Computed values

Compound & Space group & Case & Method & Remark & Result \\
\hline
cubic aluminum arsenide & - & As-site Sb & DFT-r2SCAN & - & Bader charge of the Sb atom (defect charge 0) -1.95 e \\
MgO (magnesium oxide) & Fm$\bar{3}$m & under uniaxial tension along [111], all other stress components relaxed & DFT-r2SCAN & past the first instability in r2SCAN & transverse strain (along [1-10], at 32.5% tensile strain) 1.2 %; transverse strain (along [1-10], at 35% tensile strain) 1.6 %; transverse strain (along [1-10], at 37.5% tensile strain) 2.0 %; transverse strain (along [1-10], at 40% tensile strain) 2.5 %; transverse strain (along [1-10], at 42.5% tensile strain) 2.9 %; transverse strain (along [1-10], at 45% tensile strain) 3.3 % \\
gas-phase reaction ZrPh4 → ZrPh3 + Ph & - & - & a collision-limit estimate on r2SCAN-D4//PBE0-D3(BJ) & not checked against measurements & log10 of an upper bound on the high-pressure rate constant in s⁻¹ (200 °C) -16.2; log10 of an upper bound on the high-pressure rate constant in s⁻¹ (300 °C) -9.9; log10 of an upper bound on the high-pressure rate constant in s⁻¹ (400 °C) -5.5 \\
clean copper (111) surface & - & reaction HfCp(NMe2)3 → Hf(C5H5)(NMe2)2* + NMe2* (HfCp(NMe2)3 = (cyclopentadienyl)tris(dimethylamido)hafnium) at a full inhibitor layer of ethanol (bound by EtOH → C2H5O* + ½ H2; 4.7 per nm²), less one molecule per cell,, at a gas pressure of 10 Pa, in a 1.48 nm² simulation cell & transition-state theory on optB88-vdW//r2SCAN+rVV10 & not checked against measurements; an unconfirmed saddle; includes a rearrangement of the surface; the inhibitors move aside, over an unknown barrier; with estimated vibrations & log10 of the rate constant of the reaction from the adsorbed state in s⁻¹ (250 °C) 6.4 \\
an isolated pair of neutral Xe and Hg atoms & - & lowest electronic state found & scalar-relativistic r2SCAN & - & highest occupied orbital energy (2.6 Å apart) -5.57 eV; highest occupied orbital energy (2.8 Å apart) -5.94 eV; highest occupied orbital energy (3 Å apart) -6.24 eV; highest occupied orbital energy (3.25 Å apart) -6.52 eV; highest occupied orbital energy (3.5 Å apart) -6.72 eV; highest occupied orbital energy (3.75 Å apart) -6.84 eV \\
elementary step Ni(CH$_3$N(CH$_2$)CH$_2$CH$_2$N(CH$_3$)CH$_3$)(ads) → Ni(ads) + CH$_3$N(CH$_2$)CH$_2$CH$_2$N(CH$_3$)CH$_3$(ads) on the mixed Ni/Si-terminated NiSi(111) surface & - & - & rev-vdW-DF2 & the surface itself rearranges & Ni-N distance in the transition state (breaking bond) 2.61 Å; magnitude of the transition state's imaginary frequency (rigid slab) 74 cm-1; net Bader charge on the adsorbate in the transition state -0.97 e; zero-point correction to the forward barrier 0.00 eV \\
non-crystalline InGaZnO$_4$ carrying 6.9 OH per nm² of surface & - & surface O atom (bonded to H and Ga, and to Ga of the adsorbate; donating an H bond to O; 0.2 Å below the adsorbate-free surface's top heavy atom) beside intact adsorbed GaCl3, adsorbed at a surface density of 0.86 × 10¹⁴ per cm² & r2SCAN ΔSCF on r2SCAN+rVV10 geometries & its lab check passed, but had no case like this; one small patch, and a learned potential made the glass; the surface is metastable, as it has a lower form; at best metastable, as a reacted form is lower & core-level O 1s binding energy (from the vacuum level of the adsorbate-free surface, calibrated to one measured line) 537.62 eV; core-level O 1s binding-energy shift (relative to the substrate's own line) 3.07 eV; initial-state part of the O 1s shift (relative to the substrate's own line) 1.86 eV; final-state (screening) part of the O 1s shift (relative to the substrate's own line) 1.21 eV \\
amorphous oxide with a metal composition of In:Ga:Zn = 2:1:1 & - & O atom (bonded to 2 Ga; to 1 In and 2 Ga without the defect; 3.49 Å from the defect) at an O vacancy (charge +2; the missing O was bonded to 1 In and 2 Ga; nearest metals In at 2.1 Å, Ga at 2.6 Å, Ga at 2.7 Å, Zn at 3.2 Å and In at 3.3 Å) & LAK on r2SCAN geometries & such values missed their lab check; a learned potential made the glass & quadrupole coupling C_Q of ¹⁷O 4.59 MHz \\
H at an interstitial site in amorphous In-Ga-Zn oxide (In:Ga:Zn = 5:1:6 at. ratio) & - & sample #4, 162 atoms & DFT-r2SCAN & a learned potential made the glass; not checked against measurements; the RPA puts such levels lower in energy & transition level below conduction band (+1/-1, between each charge's most stable site, counting only the hydride at -1) -1.10 eV; transition level below conduction band (+1/-1, between each charge's most stable site) -0.90 eV \\
rock salt AlN with Lu on 50% of the cation sites & - & stress-free, one quasi-random Al24Lu24N48 cell & DFT (LDA) & not checked against measurements & lattice constant a 4.410 Å \\
otherwise H-covered Si(110) & - & band of the symmetric stretch of H bonded to two Si (one mode per cell) at the reacting site after the step Si2H5* → SiH* + SiH4(g) (at two bonded surface atoms (Si-Si2H5 and Si-H)), 1.3 nm² cell & DFT-PBEsol & not checked against measurements; the product may have lower forms; rough, from few k-points & infrared intensity (per cell, summed over both in-plane directions) 150 km/mol \\
clean molybdenum (110) surface & - & MoO2Cl2 adsorbed on a full inhibitor layer of trimethylamine (bound by NMe3 → C3H8N* + ½ H2; 3.3 per nm²), less one molecule per cell,, at a gas pressure of 10 Pa, in a 1.54 nm² simulation cell & transition-state theory on optB88-vdW//r2SCAN+rVV10 & not checked against measurements; a better pose may have been missed; its electronic state is in doubt; with estimated vibrations & log10 of the equilibrium fractional coverage by the intact molecule, ignoring reactions (400 °C) 0.0 \\
methyl-terminated amorphous SiO$_2$ with residual OH (2.8 Si-CH$_3$ and 1.4 OH per nm²), a model of SiOCH & - & inhibitor layer of benzoic acid (bound by PhCOOH + OH* → C7H5O2* + H2O), surface cell area 1.45 nm² & HSE06-D3(BJ)//r2SCAN+rVV10 & r2SCAN+rVV10 missed its lab check on layers' densities and losses; another form might fill its gaps; one patch of a glass that a learned potential made; the slab may have a lower form; this layer may not form & saturation coverage (until sites run out or further molecules gain over 0.6 eV less than the first) 0.7 molecules per nm² \\
an O vacancy with added H near the interface of amorphous SiO2 on amorphous InGaZnO4 (model 2) & - & 0.5 Å into the amorphous InGaZnO4 from interface 1 & HISS & one site in one model; shallow levels aren't counted; the passivant doesn't stay bonded at the defect; includes a wider rearrangement of the stack & stable charge with the Fermi level at the VBM of amorphous InGaZnO4 3 e; stable charge with the Fermi level at the CBM of amorphous InGaZnO4 1 e \\
diffusion of the Ni self-interstitial along the metastable form of the coincidence interface of NiAl(110) with N-terminated wurtzite AlN(000-1) & - & 8:11 coincidence cell, rotation angle 12.4°, AlN strained by 3.7% and -2.7% & DFT-r2SCAN & this method missed its lab check; an idealized interface; the defect's lowest form includes an antisite, and might come apart; a path might leave an antisite behind; may depend on the cell's width; the clean interface may be only metastable & migration barrier (along [001]) 2.22 eV; migration barrier in the easiest direction minus the bulk's 0.61 eV; migration barrier in the easiest direction minus the bulk's, plus the segregation energy -3.11 eV \\
reaction Ru(chd)* + O* → Ru* + cyclo[CH(O)CH2CH2CHCHCH]* on Ru(0001) & - & chd: 1,3-cyclohexadiene & harmonic transition-state theory on optB88-vdW//rev-vdW-DF2 & the same calculation in rev-vdW-DF2 missed its lab check on barriers & log10 of the forward rate constant in s⁻¹ (200 °C, per site at unit coverages) -10.8; log10 of the forward rate constant in s⁻¹ (300 °C, per site at unit coverages) -6.9; log10 of the forward rate constant in s⁻¹ (400 °C, per site at unit coverages) -4.1; log10 of the backward rate constant in s⁻¹ (300 °C, per site at unit coverages) 1.1 \\